{"formula": "strontium orthovanadate", "sg": "R-3m, rhombohedral", "case": "(0001) in-plane biaxial strain of +3%, no out-of-plane cell relaxation", "xc": "hybrid DFT (HSE06)", "remark": "doubtful", "hole mass (harmonic mean over directions) [m_e]": 2.301}
{"formula": "C4 Mg1 N8 Zn3", "sg": "R-3m, rhombohedral", "xc": "hybrid DFT (HSE06)", "volume [Å³/atom]": 10.8}
{"formula": "Ca1 Co1 O8 S2", "sg": "C2/m, monoclinic", "case": "120° spiral magnetic order", "xc": "DFT (LDA)", "magnetic moment [μB/atom]": 0.00}
{"formula": "Co1 Ge1 Mo2", "sg": "F-43m, cubic", "xc": "WC", "calculated band gap [eV]": 0.00}
{"formula": "Pd4 Sc1 Sr2 Y1 Zn4", "sg": "C2/m, monoclinic", "xc": "DFT (r2SCAN)", "density [g/cm³]": 6.426, "mean distance to the nearest neighbour [Å]": 2.737, "lattice constant a [Å]": 16.92, "lattice constant b [Å]": 4.444, "lattice constant c [Å]": 7.674, "β of the conventional cell [°]": 116.9}
{"formula": "As1 Lu6 S4", "sg": "Cmcm, orthorhombic", "xc": "HSEsol", "calculated band gap [eV]": 0.00}
{"formula": "ZrHg2Sb", "sg": "I-4m2", "xc": "DFT (r2SCAN)", "density of states within about 0.2 eV of the Fermi level [states/eV per atom]": 0.519, "mean Fermi velocity [10⁵ m/s]": 4.382}
{"formula": "Ca1 Mg5 Se6", "sg": "C2/m, monoclinic", "case": "(100) in-plane biaxial strain of +1.6%, no out-of-plane cell relaxation", "xc": "DFT-PBEsol", "hole mass (harmonic mean over directions) [m_e]": 0.365, "energy relative to the unstrained cell [meV/atom]": 4.768, "mean in-plane stress, positive in tension [GPa]": 2.238}
{"formula": "Cd4HgSeTe4", "sg": "I4mm", "xc": "DFT (LDA)", "calculated band gap [eV]": 0.00}
{"formula": "Co1 Fe4 Mn1 Ni2 Pt4", "sg": "P4mm, tetragonal", "xc": "DFT (r2SCAN)", "volume [Å³/atom]": 13.2}
{"formula": "tantalum(IV) oxide", "sg": "I4₁/a, tetragonal", "xc": "HSEsol", "electron effective mass [m_e]": 1.10}
{"formula": "Cr2 Ni1 O6 Ti1", "sg": "R3, rhombohedral", "xc": "PBEsol+U", "magnetic moment [μB/atom]": 0.40}
{"formula": "La4 Mg1 Sr1", "sg": "P4/mmm, tetragonal", "xc": "DFT-PBEsol", "density [g/cm³]": 5.258, "mean distance to the nearest neighbour [Å]": 3.521, "lattice constant a [Å]": 3.730, "lattice constant c [Å]": 15.15, "mean distance from the La site to its 13 nearest neighbours [Å]": 3.729}
{"formula": "CsCl-type RhIn", "case": "biaxial ε∥ = +1.5%, (001) plane", "xc": "WC", "density of states within about 0.2 eV of the Fermi level [states/eV per atom]": 0.531, "mean Fermi velocity [10⁵ m/s]": 4.166, "mean in-plane stress, positive in tension [GPa]": 1.680}
{"formula": "Cr1 Hf3 N6 Ta2", "sg": "P3m1, trigonal", "xc": "MACE-MPA-0 (machine-learned potential)", "formation energy [eV/atom]": -1.28}
{"formula": "Fe2PtAl3", "sg": "P4/mmm", "case": "-1% uniaxial strain along [100]", "xc": "DFT (LDA)", "calculated band gap [eV]": 0.00}
{"formula": "Fe1 O6 Sr2 Ta1", "sg": "P4/mmm, tetragonal", "case": "biaxial ε∥ = +2%, (001) plane", "xc": "hybrid DFT (HSE06)", "magnetic moment [μB/atom]": 0.50}
{"formula": "Ge3 Pb4 Sn1", "sg": "Cmm2, orthorhombic", "case": "biaxial ε∥ = +3%, (100) plane", "xc": "AM05", "density of states within about 0.2 eV of the Fermi level [states/eV per atom]": 0.318}
{"formula": "stannite-type Cu₂CdSnTe₄", "xc": "r2SCAN+D3(BJ)", "remark": "doubtful: it includes the strain energy of another functional's geometry", "formation energy [eV/atom]": -0.24}
{"formula": "Mn1 Ni5 Rh1 Ta1", "sg": "Pmmm, orthorhombic", "case": "-0.8% [010] uniaxial strain", "xc": "DFT-PBEsol", "reflectance at 589 nm [%]": 64.46, "refractive index at 589 nm": 4.292, "extinction coefficient at 589 nm": 4.505, "refractive index at 193 nm": 1.065, "extinction coefficient at 193 nm": 2.194}
{"formula": "O8 P1 Sb1 Sc2", "sg": "Cmmm, orthorhombic", "xc": "DFT (r2SCAN)", "bulk modulus [GPa]": 213}
{"formula": "SrAl2P2", "sg": "P63/mmc", "xc": "hybrid DFT (HSE06)", "calculated smallest direct gap [eV]": 2.056}
{"formula": "Be1 Hg1 Se4 Zn2", "sg": "R3m, rhombohedral", "xc": "DFT (r2SCAN)", "formation energy [eV/atom]": -0.65}
{"formula": "Al2 As1 P4 Sb3", "sg": "R3m, rhombohedral", "xc": "DFT (r2SCAN)", "density [g/cm³]": 3.585, "mean distance to the nearest neighbour [Å]": 2.472, "lattice constant a [Å]": 3.858, "lattice constant c [Å]": 66.64, "mean distance from the Sb site to its 4 nearest neighbours [Å]": 2.940}
{"formula": "Mn3Ni2IrSi6", "sg": "C2/m", "xc": "DFT (r2SCAN)", "volume [Å³/atom]": 11.1}
{"formula": "Ag5 Mn1", "sg": "Cmmm, orthorhombic", "xc": "DFT-PBEsol", "remark": "without LO-TO splitting", "highest zone-center phonon [cm-1]": 185}
{"formula": "Ag2 Se1 Si1 Te3 Zn1", "sg": "Cm, monoclinic", "xc": "DFT (r2SCAN)", "calculated smallest direct gap [eV]": 0.485}
{"formula": "C₁₄H₁₀", "sg": "P2₁, monoclinic", "case": "at 1 GPa", "xc": "rVV10", "hole mass (harmonic mean over directions) [m_e]": 1.818}
{"formula": "Cd5HgS3Te3", "sg": "Cm", "xc": "DFT (r2SCAN)", "calculated band gap [eV]": 0.66}
{"formula": "Co1 Ga1 La1 Si1", "sg": "Cmcm, orthorhombic", "case": "in the unit cell of LaPtGaSi", "xc": "DFT (r2SCAN)", "density of states within about 0.2 eV of the Fermi level [states/eV per atom]": 0.850}
{"formula": "C2 Cd1 Si1 Ti4", "sg": "P-6m2, hexagonal", "case": "in the unit cell of Ti₄InSiC₂", "xc": "DFT (r2SCAN)", "bulk modulus [GPa]": 144}
{"formula": "AgSbGa2S5", "case": "sheet, +2% biaxial strain in its plane", "xc": "PET-OMat-S (machine-learned potential)", "energy relative to the unstrained cell [meV/atom]": 4.273, "mean in-plane stress, positive in tension [N/m]": 2.384}